First-principles data

scalar-relativistic CCSD(T) run on Ti–Sn pair (neutral atoms, isolated), lowest state found, E(AB) − E(A) − E(B) (remark: not checked against measurements; less sure, as one determinant describes the pair poorly) finished: V(r = 2.2 Å) = 0.099 eV
rev-vdW-DF2 run on TiCl3(ads) → TiCl2(ads) + Cl(ads) on Si-terminated C54-phase TiSi2(111) (remark: this method missed its lab check; the saddle has no imaginary mode on a rigid slab; an earlier saddle may be higher; the saddle is mainly another motion than the bond's breaking) finished: activation energy from the adsorbed reactant = 0.23 eV
PBE0-D3(BJ) on r²SCAN+rVV10 geometries run on a-HfO2, reaction Hf-O + NH3 → Hf-NH2 + H-O of one molecule with one Hf-O bond, single reaction site chosen for low ETS and low E_product, 1.92 Å bond, first shell of attacked Hf: 7 O, of leaving O: 2 Hf, θ(Hf–O–Hf) = 113° (remark: barely checked against measurements; a learned potential made the glass; other bonds change too; probably about 0.2 eV too low, to judge by coupled cluster on molecules; the search is unsure in glasses with a metal; the attacked bond doesn't fully break) finished: E(TS) − E(free molecule) − E(empty glass) = 0.00 eV
RPBE run on S at the Σ3 STGB (boundary plane (111), tilt axis [1-10]) in bcc Mo, solute coverage of 1.45 nm⁻² (remark: the same calculation in r2SCAN missed its lab check) finished: E_seg at the most stable site (reference: most stable site in bulk Mo, negative = bound) = -2.00 eV
HSE06 (partly with r²SCAN force constants) + T-matrix and Boltzmann transport run on alpha-Al2O3 [R-3c], Bi on Al's site, neutral, 1e20 defects/cm³, averaged over directions (remark: the same calculation in r2SCAN missed its lab check; may not be converged in the phonon mesh) finished: lattice thermal conductivity κL at 200 K = 33.6 W/mK, lattice thermal conductivity κL at 400 K = 18.2 W/mK, lattice thermal conductivity κL at 600 K = 13.0 W/mK
r²SCAN+rVV10 run on polar orthorhombic (Pca21) HfO2 with Al on 6.25% of the cation sites and Ta on 6.25% of the cation sites, stress-free, one quasi-random Hf28Al2Ta2O64 cell finished: orientationally averaged static dielectric constant, clamped cell = 21.8, static dielectric constant along the long a axis at fixed strain = 18.7, low-frequency dielectric constant along [010], clamped cell = 23.7, static dielectric constant parallel to the polarization axis c at constant strain = 23.1
HSE06 on r²SCAN geometries run on amorphous phase of InGaZnO4 (270 K/ps quench), In atom (bonded to 5 O at 2.04 to 2.24 Å) (the higher in coupling of 2 such), pristine structure from quench run 3 (remark: such values missed their lab check, which had only other elements; a learned potential made the glass) finished: ¹¹⁵In nuclear quadrupole coupling constant (C_Q) = 377 MHz
PBEsol ΔSCF on r²SCAN+rVV10 geometries run on fluorine-passivated Si(100)-2×1 surface with a single F on every dimer atom, surface F atom (bonded to Si, and to Zr of the adsorbate; level with the adsorbate-free surface's top heavy atom; one of 2 alike) beside reacted ZrCl4 (split into Cl3FZr (with F from the slab, on F) and Cl (on Si)), adsorbed at an areal density of 0.85/nm² (remark: its lab check passed, but had no case like this; other products may be lower) finished: F 1s core ionization energy (relative to the vacuum level of the surface with no adsorbate, calibrated using one experimental peak) = 691.95 eV
optB88-vdW//r²SCAN+rVV10 run on bare (110) face of tungsten, reaction Hf(NEtMe)4 → C12H31HfN4* + H* (by C-H scission; Hf(NEtMe)4 = tetrakis(ethylmethylamido)hafnium) at a full inhibitor layer of (dimethylamino)trimethylsilane (bound by SiMe3(NMe2) → SiC5H14N* + ½ H2; 2.0 per nm²), slab cell with a surface area of 1.48 nm² (remark: not checked against measurements; its electronic state is in doubt; the inhibitors move aside, over an unknown barrier) finished: ΔE‡ (from the adsorbed state) = 1.43 eV
rev-vdW-DF2 run on Ga in place of one Ni atom 4.0 Å below the ferromagnetic Ni(111) surface finished: Ga height above the topmost atoms of the clean surface = -3.99 Å, Ga displacement from the ideal lattice site = 0.02 Å, Ga–Ni NN distance = 2.48 Å, Bader net atomic charge Q(Ga) = 0.43 e, change in the slab's magnetic moment = -2.2 μB, max. host atom displacement = 0.05 Å
r2SCAN meta-GGA run on wurtzite ZnO [P63mc], Al on Zn's site next to N on O's site, charge 0, Cs symmetry, local vibrational mode: the 7th highest of 9, in a phonon gap finished: lower of the kinetic energy distribution (KED) fractions for the 2 zinc atoms 1.94 Å from the defect's nitrogen = 0.07, proportion of the vibrational mode's kinetic energy carried by an O neighbour 1.81 Å away from the Al of the defect (3rd greatest share of 3 such neighbours) = 0.06, tilt of the defect Al atom's oscillation direction away from the c-axis = 72 °
scalar-relativistic r²SCAN run on an isolated pair of neutral Li and Nb atoms, lowest electronic state found finished: energy of the highest occupied orbital at an internuclear distance of 1.4 Å = -3.46 eV, energy of the highest occupied orbital at an internuclear distance of 1.5 Å = -3.23 eV, energy of the highest occupied orbital at an internuclear distance of 1.6 Å = -3.38 eV, energy of the highest occupied orbital at an internuclear distance of 1.8 Å = -3.05 eV, energy of the highest occupied orbital at an internuclear distance of 2 Å = -2.84 eV, energy of the highest occupied orbital at an internuclear distance of 2.2 Å = -2.68 eV
optB88-vdW//rev-vdW-DF2 run on surface-bound SiCl3I on silicon-terminated Mo3Si(110) (remark: the same calculation in rev-vdW-DF2 missed its lab check; an adsorbed state has a lower form, perhaps behind a barrier) finished: adsorption energy ΔE_ads (exothermic negative) = -0.79 eV, E_form using HCl, SiH4, HI and H2 gases as references = -3.88 eV
r²SCAN-D4//ωB97X-D3(BJ) run on the gas-phase dissociative electron attachment e⁻ + YCl3(SMe2) → YCl2(SMe2)⁻ (as loosely held pieces) + Cl (remark: not checked against measurements; a ground state's spin is unsure) finished: reaction threshold energy from thermochemistry at 0 K = 5.18 eV
r²SCAN ΔSCF on r²SCAN+rVV10 geometries run on amorphous SiO2 with 4.1 OH groups/nm², Cl atom (bonded to Al; accepting an H bond from O; one of 3 alike) of intact adsorbed AlCl3, adsorbed at an areal density of 0.69/nm² (remark: not checked against measurements; one small patch, and a learned potential made the glass; the surface is metastable, as it has a lower form) finished: Cl 2p3/2 core-electron binding energy shift (ΔCEBE) relative to Cl bound to Al in an isolated AlCl3 molecule = -1.32 eV, ΔBE_initial(Cl 2p3/2) vs. Cl bonded to Al in AlCl3(g) = -0.71 eV, screening term in ΔEB(Cl 2p3/2) relative to Al-bound Cl in AlCl3(g) = -0.61 eV
r2SCAN meta-GGA run on Zn substituting for Mo at the (112)[1-10] symmetric tilt grain boundary in C11b MoSi2, substituting on the most compressed Mo site, one solute atom per 0.82 nm² (remark: not checked against measurements; the solute relaxes over 1 Å off that site) finished: energy of the segregated solute minus that of the solute on a substitutional site in bulk MoSi2 = -0.81 eV